Computed values

According to binary-encounter-Bethe (BEB) theory on Hartree-Fock orbitals with an ωB97M-V threshold, gaseous Al(vinyl)3 (name: trivinylaluminium) (remark: not checked against measurements) has a total cross section for ionization by electron impact at 70 eV of 17.5 Å², a total cross section for ionization by electron impact at 100 eV of 16.8 Å², a total cross section for ionization by electron impact at 200 eV of 13.0 Å², a total cross section for ionization by electron impact at 500 eV of 7.49 Å² and a total cross section for ionization by electron impact at 1000 eV of 4.51 Å².
According to binary-encounter-Bethe (BEB) theory on Hartree-Fock orbitals with an ωB97M-V threshold, gaseous CCl2I (name: dichloroiodomethyl radical) (remark: not checked against measurements) has a total cross section for ionization by electron impact at 70 eV of 12.7 Å², a total cross section for ionization by electron impact at 100 eV of 12.0 Å², a total cross section for ionization by electron impact at 200 eV of 9.13 Å², a total cross section for ionization by electron impact at 500 eV of 5.17 Å² and a total cross section for ionization by electron impact at 1000 eV of 3.09 Å².
According to binary-encounter-Bethe (BEB) theory on Hartree-Fock orbitals with an ωB97M-V threshold, gaseous BF(NH2)2 (name: diaminofluoroborane) (remark: not checked against measurements) has a total cross section for ionization by electron impact at 70 eV of 7.19 Å², a total cross section for ionization by electron impact at 100 eV of 7.32 Å², a total cross section for ionization by electron impact at 200 eV of 6.20 Å², a total cross section for ionization by electron impact at 500 eV of 3.84 Å² and a total cross section for ionization by electron impact at 1000 eV of 2.38 Å².
At the binary-encounter-Bethe (BEB) theory on Hartree-Fock orbitals with an ωB97M-V threshold level, gaseous Sn(SiH3)2 (name: bis(silyl)tin) (remark: not checked against measurements) shows a total cross section for ionization by electron impact at 70 eV of 13.7 Å², a total cross section for ionization by electron impact at 100 eV of 12.4 Å², a total cross section for ionization by electron impact at 200 eV of 8.84 Å², a total cross section for ionization by electron impact at 500 eV of 4.78 Å² and a total cross section for ionization by electron impact at 1000 eV of 2.80 Å².
According to binary-encounter-Bethe (BEB) theory on Hartree-Fock orbitals with an ωB97M-V threshold, gaseous CH2Br (name: bromomethyl radical) (remark: not checked against measurements) has a total cross section for ionization by electron impact at 70 eV of 6.72 Å², a total cross section for ionization by electron impact at 100 eV of 6.36 Å², a total cross section for ionization by electron impact at 200 eV of 4.85 Å², a total cross section for ionization by electron impact at 500 eV of 2.75 Å² and a total cross section for ionization by electron impact at 1000 eV of 1.64 Å².
According to binary-encounter-Bethe (BEB) theory on Hartree-Fock orbitals with an ωB97M-V threshold, gaseous ZrCl3(NHMe) (name: trichloro(methylamido)zirconium) (remark: not checked against measurements; Hartree-Fock's electronic state may differ from DFT's) has a total cross section for ionization by electron impact at 70 eV of 17.5 Å², a total cross section for ionization by electron impact at 100 eV of 17.0 Å², a total cross section for ionization by electron impact at 200 eV of 13.5 Å², a total cross section for ionization by electron impact at 500 eV of 7.86 Å² and a total cross section for ionization by electron impact at 1000 eV of 4.75 Å².
According to binary-encounter-Bethe (BEB) theory on Hartree-Fock orbitals with an ωB97M-V threshold, gaseous SbMe2(NHMe) (name: dimethyl(methylamido)antimony) (remark: not checked against measurements) has a total cross section for ionization by electron impact at 70 eV of 15.7 Å², a total cross section for ionization by electron impact at 100 eV of 15.1 Å², a total cross section for ionization by electron impact at 200 eV of 11.6 Å², a total cross section for ionization by electron impact at 500 eV of 6.68 Å² and a total cross section for ionization by electron impact at 1000 eV of 4.01 Å².
According to binary-encounter-Bethe (BEB) theory on Hartree-Fock orbitals with an ωB97M-V threshold, gaseous AlMe2(NMe2) (name: (dimethylamido)dimethylaluminium) (remark: not checked against measurements) has a total cross section for ionization by electron impact at 70 eV of 16.9 Å², a total cross section for ionization by electron impact at 100 eV of 16.3 Å², a total cross section for ionization by electron impact at 200 eV of 12.7 Å², a total cross section for ionization by electron impact at 500 eV of 7.37 Å² and a total cross section for ionization by electron impact at 1000 eV of 4.44 Å².
According to binary-encounter-Bethe (BEB) theory on Hartree-Fock orbitals with an ωB97M-V threshold, gaseous BI (name: boron monoiodide) (remark: not checked against measurements) has a total cross section for ionization by electron impact at 70 eV of 7.19 Å², a total cross section for ionization by electron impact at 100 eV of 6.57 Å², a total cross section for ionization by electron impact at 200 eV of 4.76 Å², a total cross section for ionization by electron impact at 500 eV of 2.61 Å² and a total cross section for ionization by electron impact at 1000 eV of 1.54 Å².
According to binary-encounter-Bethe (BEB) theory on Hartree-Fock orbitals with an ωB97M-V threshold, gaseous TiCl2(OEt) (name: dichloro(ethoxo)titanium) (remark: not checked against measurements; Hartree-Fock's electronic state may differ from DFT's) has a total cross section for ionization by electron impact at 70 eV of 16.2 Å², a total cross section for ionization by electron impact at 100 eV of 15.9 Å², a total cross section for ionization by electron impact at 200 eV of 12.7 Å², a total cross section for ionization by electron impact at 500 eV of 7.54 Å² and a total cross section for ionization by electron impact at 1000 eV of 4.59 Å².
According to binary-encounter-Bethe (BEB) theory on Hartree-Fock orbitals with an ωB97M-V threshold, gaseous RhF(CO)3 (name: tricarbonylfluororhodium) (remark: not checked against measurements; Hartree-Fock's electronic state may differ from DFT's) has a total cross section for ionization by electron impact at 70 eV of 12.6 Å², a total cross section for ionization by electron impact at 100 eV of 13.1 Å², a total cross section for ionization by electron impact at 200 eV of 11.6 Å², a total cross section for ionization by electron impact at 500 eV of 7.42 Å² and a total cross section for ionization by electron impact at 1000 eV of 4.67 Å².
According to binary-encounter-Bethe (BEB) theory on Hartree-Fock orbitals with an ωB97M-V threshold, gaseous RuBr2(CO) (name: dibromo(carbonyl)ruthenium) (remark: not checked against measurements; Hartree-Fock's electronic state may differ from DFT's) has a total cross section for ionization by electron impact at 70 eV of 14.4 Å², a total cross section for ionization by electron impact at 100 eV of 14.0 Å², a total cross section for ionization by electron impact at 200 eV of 11.1 Å², a total cross section for ionization by electron impact at 500 eV of 6.56 Å² and a total cross section for ionization by electron impact at 1000 eV of 3.99 Å².